Computed values

Formula & Symmetry & Case & Method & Remark & Result \\
\hline
single Rh atom on free-standing ML 1H-MoS₂ with a pair of nearest-neighbour vacant S columns & - & - & RPBE on r2SCAN+rVV10 geometries & the same calculation in r2SCAN+rVV10 missed its lab check & E_ads at the most favorable site, referenced to the isolated atom, positive for binding 4.11 eV; saddle-point energy for permeation relative to the free atom -2.23 eV; energy relative to an adatom on the pristine sheet at its deepest site -1.76 eV; energy of the penetration transition state referenced to the adatom on the pristine sheet 0.12 eV \\
rutile SnO2 & P42/mnm & N on O's site next to interstitial H, charge +1, spin 1/2, about Cs symmetry, nucleus: N with 3 Sn at 2.10 to 2.13 Å, part of the defect and with the most spin & r2SCAN on HSE06 geometries & a lower, rearranged state exists & e²Qq/h (¹⁴N) 4.03 MHz; atomic spin population (Voronoi partitioning) 0.918 electrons \\
Se vacancy with added F near the interface of amorphous HfO2 on monolayer WSe2 & - & 1.6 Å into the monolayer WSe2 from interface 1 & r2SCAN+rVV10 & one site in one model; not checked against measurements & fluorine binding energy (positive when bound, relative to the free atom) for a charge-conserving reaction at q = 0 4.36 eV; binding energy (positive if bound) relative to a free F atom (Fermi level at the VBM of monolayer WSe2) 5.08 eV \\
tetragonal HfSiO₄ & I4₁/amd & silicon on the hafnium site (Si_Hf), charge +2, spin 1, about C1 symmetry, nucleus: Si with 4 O at 1.60 to 1.72 Å, 1.72 Å from the atom with the most spin & HSE06 & a lower, rearranged state exists; the isotropic part lacks core polarization & smallest-magnitude principal value of the ²⁹Si hyperfine tensor 13.8 MHz; ²⁹Si principal hyperfine coupling constant (intermediate in magnitude) 14.8 MHz; silicon-29 hyperfine interaction along the principal axis of strongest coupling 15.7 MHz \\
O vacancy near the amorphous La₂O₃/amorphous HfO₂ interface & - & 3.5 Å into the amorphous La2O3 from interface 2, at a site bonded to 4 La, Fermi level at the VBM of amorphous La2O3, against O2 molecules & r2SCAN & one site in one model; a nearby site is lower; a lower state of another sort isn't counted; not converged with the cell's size; a lower structure may be missing; not checked against measurements & formation energy of the +2 charge state 0.43 eV \\
amorphous Si3N4 with 4.3 NH2 and 4.3 NH per nm² & - & reaction N-H* + Ru(EtCp)(dmpd) → N-Ru(EtCp)* + Hdmpd (Ru(EtCp)(dmpd) = (2,4-dimethylpentadienyl)(ethylcyclopentadienyl)ruthenium) at a full inhibitor layer of acetylacetone (enol) (bound by Hacac + NH2* → C5H7O2* + NH3; 3.4 per nm²), less one molecule per cell,, 1.16 nm² cell & rev-vdW-DF2//r2SCAN+rVV10 & not checked against measurements; its edge-sharing tetrahedra may be unusually reactive; one patch of a glass that a learned potential made; the separated products may be too high; the slab has a lower form & energy of the separated products relative to the separated reactants 1.81 eV \\
tetragonal (P42/nmc) HfO2 with In on 12.5% of the cation sites and Nb on 12.5% of the cation sites & - & stress-free, one quasi-random Hf24In4Nb4O64 cell & r2SCAN+rVV10 & the tetragonal cell is distorted, and is tetragonal only on average & ρ 9.521 g/cm3; effective polar phonon frequency 204 cm⁻¹ \\
the gas-phase dissociative ionization e⁻ + Hf(NMe2)3(OEt) → Hf(NMe2)2(OEt) + NMe2⁺ + 2 e⁻ & - & - & B2GP-PLYP-D3(BJ)//ωB97X-D3(BJ) & not checked against measurements; a ground state's spin is unsure; the ion is taken intact, though it has a lower isomer & 0 K thermochemical threshold energy 12.96 eV \\
amorphous WO₃ with 4.1 OH/nm² (model of the native oxide on W) & - & reaction SiMe2(NMe2)2 → SiMe2(NMe2)* + NMe2* (SiMe2(NMe2)2 = bis(dimethylamino)dimethylsilane), 1.46 nm² cell, gas at 10 Pa & transition-state theory on rev-vdW-DF2//r2SCAN+rVV10 & this method missed its lab check on sticking probabilities; one patch of a glass that a learned potential made; with estimated vibrations & log10(k/s⁻¹) from the adsorbed state at 250 °C 7.1 \\
gas-phase reaction Ru(tmm)(CO)2 + SiH3NHSiH3 → RuH(N(SiH3)2)(tmm)(CO)2 & - & second reactant: a molecular model of an imide bridge; surface modeled: silicon nitride; tmm: trimethylenemethane & transition-state theory with Eckart tunneling on PBE0-D3(BJ)//ωB97X-D3(BJ) & not checked against measurements; in ωB97M-V at 300 °C it's limited by the product's own Gibbs energy, so only an upper bound; the pair has a much lower bound form, so the molecule may stay on the site instead; a species has a lower, rearranged form; needs a change of spin, so may be far slower; a species is a high-lying triplet, not what would really form & decadic logarithm of the infinite-pressure rate coefficient in cm³ s⁻¹ molecule⁻¹ for the singlet route at 100 °C -36.1; decadic logarithm of the infinite-pressure rate coefficient in cm³ s⁻¹ molecule⁻¹ for the singlet route at 200 °C -31.4; decadic logarithm of the infinite-pressure rate coefficient in cm³ s⁻¹ molecule⁻¹ for the singlet route at 300 °C -28.2; decadic logarithm of the infinite-pressure rate coefficient in cm³ s⁻¹ molecule⁻¹ for the singlet route at 400 °C -26.0 \\
BCl₃/NiAl(110), clean surface & - & coverage 1.08 per nm², intact & r2SCAN+rVV10 & - & surface preparation energy (distortion to the adsorption geometry) 0.15 eV; energy cost of distorting the adsorbate from its free geometry to its adsorbed geometry 2.83 eV; adsorbate-surface interaction energy relative to the deformed fragments -3.65 eV; change in nonlocal dispersion energy on adsorption -0.40 eV; ΔZPE_ads -0.02 eV; highest harmonic ν̃ of the adsorbate 703 cm⁻¹ \\
Si-I & - & tin-hydrogen pair (Sn_Si–Hᵢ), charge 0, spin 1/2, about C3v symmetry, nucleus: H with 1 Si at 1.56 Å, part of the defect, 4.39 Å from the atom with the most spin & HSE06 & this charge is never the stable one; sensitive to the k-mesh; rough, as it's sensitive to the k-mesh & ¹H principal hyperfine coupling constant (smallest in magnitude) 165 MHz; intermediate-magnitude principal value of the ¹H hyperfine tensor 165 MHz; ¹H principal hyperfine coupling constant (largest in magnitude) 166 MHz \\
amorphous indium gallium oxide with an atomic In:Ga ratio of 1:1 & - & O atom (bonded to 2 In and 2 Ga; 2.82 Å from the defect) at an O vacancy holding one H (charge +1; as H on metal; the missing O was bonded to 3 In; nearest metals In at 2.0 Å, In at 2.2 Å, In at 2.5 Å, Ga at 3.4 Å and In at 3.4 Å) & LAK on r2SCAN geometries & such values missed their lab check; a learned potential made the glass & C_Q (e²qQ/h) of ¹⁷O 2.55 MHz \\
amorphous In2O3 & - & In atom (bonded to 5 O; 2.70 Å from the defect) at an O vacancy holding two H (charge +2; as one H on metal and a hydroxyl; the missing O was bonded to 4 In; nearest metals In at 2.1 Å, In at 2.5 Å, In at 2.8 Å, In at 2.9 Å and In at 3.5 Å) & r2SCAN & such values missed their lab check, which had only other elements; a learned potential made the glass & ¹¹⁵In nuclear quadrupole coupling constant (C_Q) -234 MHz; asymmetry parameter η of the electric field gradient tensor 0.61 \\
H-passivated 4H-SiC(0001̄) & - & reaction CH3(g) + H* → CH4(g) (abstraction by a radical) at a surface C atom, 0.98 nm² cell & HSE06-D3(BJ)//r2SCAN+rVV10 & not checked against measurements & E_ads before reaction (negative = bound) -0.14 eV; overall reaction energy, from separated reactants to separated products -0.29 eV; reaction energy from separated reactants to adsorbed products, before desorption -0.46 eV; E_des of the gaseous product 0.17 eV \\
a-In–Ga–Zn–O with cation ratio In:Ga:Zn = 4:1:1 & - & O atom (bonded to 3 In and 1 Ga; to 2 In and 1 Ga without the defect; 3.10 Å from the defect) at an O vacancy holding one H (charge +1; as H on metal; the missing O was bonded to 4 In; nearest metals In at 2.0 Å, In at 2.1 Å, In at 2.2 Å, In at 2.8 Å and In at 3.7 Å) & r2SCAN & such values missed their lab check; a learned potential made the glass & C_Q (e²qQ/h) of ¹⁷O 2.74 MHz; asymmetry parameter η of the electric field gradient tensor 0.86 \\
aqueous [Co(SO₄)(OH)(H₂O)₄]⁻ ion & - & octahedral, quartet, ligand bound by 1 sulfuryl O; ligand, in any protonation state: sulfate & ωB97M-V/SMD//B3LYP-D4 with no outer waters & - & net atomic charge of cobalt from intrinsic atomic orbitals 1.39 e; total IAO charge on coordinated SO₄ -1.71 e; average H2O ligand charge (IAO) 0.03 e; IAO partial charge of the OH ligand -0.79 e; most positive H atomic charge (IAO) 0.426 e; spin population on Co 2.77 \\
the Σ39 (752)[-111] symmetric tilt grain boundary in bcc W & - & - & PBEsol & not checked against measurements & work of separation, W_sep 5.04 J/m² \\
CH₂CHCH₂O(ads) → CH₂CHCHO(ads) + H(ads) on the Ru(0001) surface & - & - & rev-vdW-DF2 & - & breaking C-H bond distance at the TS 1.60 Å; ν_imag of the transition state (magnitude, slab frozen) 706 cm⁻¹; net atomic Bader charges summed over the adsorbate in the transition state -0.66 e; zero-point energy correction to the forward activation energy -0.16 eV \\
tetragonal Ti₂N & P4₂/mnm & cobalt-on-titanium substitution (Co_Ti) & RPBE on r2SCAN geometries & not checked against measurements & defect formation energy of dissolved Co, chemical potentials fixed by bulk Co and bulk Ti 2.32 eV \\
amorphous Al2O3 with 7.2 OH per nm² & - & reaction [C4H9O3P]H* + Mo(NtBu)2(NMe2)2 → [C4H9O3P]Mo(NtBu)2(NMe2)* + HNMe2 (Mo(NtBu)2(NMe2)2 = bis(tert-butylimido)bis(dimethylamido)molybdenum) at a full inhibitor layer of butylphosphonic acid (bound by BuPO3H2 + OH* → PC4H10O3* + H2O; 5.4 per nm²), less one molecule per cell,, 1.11 nm² cell & optB88-vdW//r2SCAN+rVV10 & not checked against measurements; a chelated product may be lower; one patch of a glass that a learned potential made; the reference layer relaxed to a lower form; the slab has a lower form & ΔE_r for forming the adsorbed products from the non-interacting reactants -1.88 eV; energy of the separated products relative to the separated reactants -1.53 eV \\
the gas-phase reaction TaF4(NMe2) → TaHF4 + MeN=CH2 & - & - & ωB97M-V//PBE0-D3(BJ) & not checked against measurements; the saddle lies below the separated products & one-step activation enthalpy at 298 K 184.2 kJ mol⁻¹; Gibbs free energy of activation at 298 K and 1 bar (one step) 186 kJ mol⁻¹; Gibbs free energy of activation at 500 K and 1 bar (one step) 187 kJ mol⁻¹; Gibbs free energy of activation at 700 K and 1 bar (one step) 188 kJ mol⁻¹ \\
a-In–Ga–Zn–O with cation ratio In:Ga:Zn = 2:1:3 & - & O atom (bonded to 1 In and 3 Zn; 3.58 Å from the defect) at an O vacancy holding one H (charge +1; as H on metal; the missing O was bonded to 2 In, 1 Ga and 1 Zn; nearest metals In at 2.1 Å, In at 2.3 Å, Ga at 2.3 Å, Zn at 3.0 Å and Zn at 3.4 Å) & LAK on r2SCAN geometries & such values missed their lab check; a learned potential made the glass & C_Q (e²qQ/h) of ¹⁷O -1.82 MHz \\
orthorhombic Cu₃Al & Pmmn & Cu-Al divacancy, with the a axis shorter than b & RPBE + transition-state theory with r2SCAN vibrations & the same calculation in r2SCAN missed its lab check on diffusion in compounds; its lowest form is 2 × Cu vacancy plus Cu on Al's site; a lower path may exist & log10 of the defect diffusion coefficient along the c axis in cm²/s at 300 °C -9.3 \\
L10 PdZn & P4/mmm & (001) top surface, current along [100], single crystal with fully diffuse surfaces & r2SCAN + a Boltzmann size-effect model & not checked against measurements; its bulk resistivity comes from a calculation that missed its lab check & film resistivity ρ at t = 5 nm, T = 295 K 29.7 micro-ohm cm; film resistivity ρ at t = 10 nm, T = 295 K 17.8 micro-ohm cm; film resistivity ρ at t = 20 nm, T = 295 K 11.3 micro-ohm cm \\
amorphous HfO2 with 6.7 OH per nm² & - & HfI4 adsorbed on a full inhibitor layer of butylphosphonic acid (bound by BuPO3H2 + OH* → PC4H10O3* + H2O; 3.3 per nm²), 1.19 nm² cell & transition-state theory on ωB97M-V//r2SCAN+rVV10 & not checked against measurements; one patch of a glass that a learned potential made; with estimated vibrations & Arrhenius E_a for molecular desorption at 250 °C 0.63 eV; common logarithm of k_des in s⁻¹ for the molecularly adsorbed species leaving intact at 150 °C 10.3; common logarithm of k_des in s⁻¹ for the molecularly adsorbed species leaving intact at 250 °C 11.7; common logarithm of k_des in s⁻¹ for the molecularly adsorbed species leaving intact at 350 °C 12.7 \\
O vacancy near the amorphous Al₂O₃/amorphous In₃GaZn₂O₈ interface & - & 3.9 Å into the amorphous In3GaZn2O8 from interface 1, at a site bonded to 1 Ga + 2 In + 1 Zn & HSE06 & one site in one model; the defect moves or rebonds away from this site & total spin magnetization in charge state +2 0.00 Bohr magnetons; shortest Ga–Zn separation across the vacancy, charge state +2 2.90 Å \\
the gas-phase ion-pair formation e⁻ + NH3 → NH2⁺ + H⁻ + e⁻ & - & - & ωB97M-V//ωB97X-D3(BJ) & not checked against measurements & 0 K thermochemical threshold energy 14.89 eV \\
the reaction C2H5* → CH3CH* + H* on Si-terminated tetragonal WSi2(112) & - & - & r2SCAN+rVV10//rev-vdW-DF2 & the same calculation in rev-vdW-DF2 missed its lab check; the barrier may be too low, as DFT didn't follow the whole path & transition-state energy relative to the adsorbed reactant 1.54 eV \\
parallel bilayer of PtS2 sliding from AbC AbC to AbC BcA stacking & - & sites lettered from the bottom, anions in capitals & r2SCAN+rVV10 & not checked against measurements & interlayer binding energy (in AbC AbC stacking) 20.11 meV/Å²; sliding barrier (out of AbC AbC stacking) 32.67 meV per unit cell; sliding barrier per area (out of AbC AbC stacking) 3.032 meV/Å²; sliding barrier (out of AbC BcA stacking) 12.24 meV per unit cell; peak interlayer shear stress (out of AbC AbC stacking) 749 MPa \\
the gas-phase dissociative electron attachment e⁻ + MoO2Et → MoO2 + C2H5⁻ & - & - & r2SCAN-D4//ωB97X-D3(BJ) & not checked against measurements & 0 K thermochemical threshold energy 3.44 eV \\
aqueous [Fe(NH3)5(H2O)]²⁺ & - & octahedral, quintet & ωB97M-V/SMD//B3LYP-D4 with 12 explicit outer waters & - & net intrinsic atomic orbital charge of the outer-sphere water molecules 0.23 e \\